DFT results

formula; space group; method; result
ZrPd6Cu; P4/mmm; r²SCAN; "V_zz at the Zr nucleus -2.81 ×10²¹ V/m²; electric field gradient asymmetry η at the zirconium nucleus 0.00; absolute value of eQV_zz/h at the zirconium nucleus 12.0 MHz; highest NQR transition frequency for Zr 3.59 MHz; V_zz at the Cu nucleus -0.51 ×10²¹ V/m²; electric field gradient asymmetry η at the copper nucleus 0.00"
Nb12Sn3Sb; Pmmm; r²SCAN; V_zz at the Sb nucleus 0.03 ×10²¹ V/m²
Ag2CuGaS4; I-4; r²SCAN; "V_zz at the Cu nucleus 0.07 ×10²¹ V/m²; electric field gradient asymmetry η at the copper nucleus 0.00; absolute value of eQV_zz/h at the copper nucleus 0.396 MHz; highest NQR transition frequency for Cu 0.198 MHz; V_zz at the Ga nucleus -0.29 ×10²¹ V/m²; electric field gradient asymmetry η at the gallium nucleus 0.00"
BaTe3; Pmm2; r²SCAN+rVV10; "V_zz at the Ba nucleus -2.11 ×10²¹ V/m²; electric field gradient asymmetry η at the barium nucleus 0.90; absolute value of eQV_zz/h at the barium nucleus 12.0 MHz; highest NQR transition frequency for Ba 6.78 MHz"
Ag2(NO3)Cl; Pnma; r²SCAN; "V_zz at the N nucleus -1.11 ×10²¹ V/m²; electric field gradient asymmetry η at the nitrogen nucleus 0.06; absolute value of eQV_zz/h at the nitrogen nucleus 0.551 MHz; highest NQR transition frequency for N 0.421 MHz; V_zz at the Cl nucleus 3.03 ×10²¹ V/m²; electric field gradient asymmetry η at the chlorine nucleus 0.29"
Zr5AlSb2; I4/mcm; r²SCAN; "V_zz at the Al nucleus 1.34 ×10²¹ V/m²; electric field gradient asymmetry η at the aluminum nucleus 0.00; absolute value of eQV_zz/h at the aluminum nucleus 4.75 MHz; highest NQR transition frequency for Al 1.43 MHz; V_zz at the Sb nucleus 12.0 ×10²¹ V/m²; electric field gradient asymmetry η at the antimony nucleus 0.93"
Ca4MnN4; P-1; r²SCAN; "V_zz at the Mn nucleus 3.17 ×10²¹ V/m²; electric field gradient asymmetry η at the manganese nucleus 0.84; absolute value of eQV_zz/h at the manganese nucleus 25.3 MHz; highest NQR transition frequency for Mn 6.87 MHz"
KAgTeCl6; P312; r²SCAN+rVV10; "V_zz at the K nucleus -0.108 ×10²¹ V/m²; electric field gradient asymmetry η at the potassium nucleus 0.01; absolute value of eQV_zz/h at the potassium nucleus 0.157 MHz; highest NQR transition frequency for K 0.079 MHz; V_zz at the Ag nucleus 1.48 ×10²¹ V/m²; electric field gradient asymmetry η at the silver nucleus 0.00"
Li2GeF6; P42/mnm; r²SCAN; "V_zz at the Li nucleus 0.05 ×10²¹ V/m²; electric field gradient asymmetry η at the lithium nucleus 0.41; absolute value of eQV_zz/h at the lithium nucleus 0.048 MHz; highest NQR transition frequency for Li 0.025 MHz; V_zz at the Ge nucleus -1.43 ×10²¹ V/m²; electric field gradient asymmetry η at the germanium nucleus 0.07"
Sr2Ni4SbAs3; P-4m2; r²SCAN; "V_zz at the Sr nucleus 1.50 ×10²¹ V/m²; electric field gradient asymmetry η at the strontium nucleus 0.50; absolute value of eQV_zz/h at the strontium nucleus 11.0 MHz; highest NQR transition frequency for Sr 1.80 MHz; V_zz at the Sb nucleus -23.8 ×10²¹ V/m²; electric field gradient asymmetry η at the antimony nucleus 0.00"
Mn5VO8; C2/m; r²SCAN+U; "V_zz at the V nucleus 0.54 ×10²¹ V/m²; electric field gradient asymmetry η at the vanadium nucleus 0.06; absolute value of eQV_zz/h at the vanadium nucleus 0.673 MHz; highest NQR transition frequency for V 0.144 MHz"
RaMg3Pb2; C2/m; r²SCAN; "V_zz at the Ra nucleus -6.50 ×10²¹ V/m²; electric field gradient asymmetry η at the radium nucleus 0.96"
K4OI2; I4/mmm; r²SCAN+rVV10; "V_zz at the O nucleus 0.41 ×10²¹ V/m²; electric field gradient asymmetry η at the oxygen nucleus 0.00; absolute value of eQV_zz/h at the oxygen nucleus 0.256 MHz; highest NQR transition frequency for O 0.077 MHz; V_zz at the I nucleus -1.94 ×10²¹ V/m²; electric field gradient asymmetry η at the iodine nucleus 0.00"
PbMnH2Cl8; C2/m; r²SCAN+U+rVV10; "V_zz at the Pb nucleus -22.9 ×10²¹ V/m²; electric field gradient asymmetry η at the lead nucleus 0.65; V_zz at the Mn nucleus -2.87 ×10²¹ V/m²; electric field gradient asymmetry η at the manganese nucleus 0.18; absolute value of eQV_zz/h at the manganese nucleus 22.9 MHz; highest NQR transition frequency for Mn 6.83 MHz"
K2LaIO6; Fm-3m; r²SCAN; "V_zz at the K nucleus 0.00 ×10²¹ V/m²; V_zz at the La nucleus 0.00 ×10²¹ V/m²; V_zz at the I nucleus 0.00 ×10²¹ V/m²; V_zz at the O nucleus 14.0 ×10²¹ V/m²; electric field gradient asymmetry η at the oxygen nucleus 0.00; absolute value of eQV_zz/h at the oxygen nucleus 8.65 MHz"
TiNb6Rh; Cmmm; r²SCAN; "V_zz at the Ti nucleus 3.71 ×10²¹ V/m²; electric field gradient asymmetry η at the titanium nucleus 0.33; absolute value of eQV_zz/h at the titanium nucleus 22.2 MHz; highest NQR transition frequency for Ti 4.70 MHz; V_zz at the Rh nucleus 0.73 ×10²¹ V/m²; electric field gradient asymmetry η at the rhodium nucleus 0.82"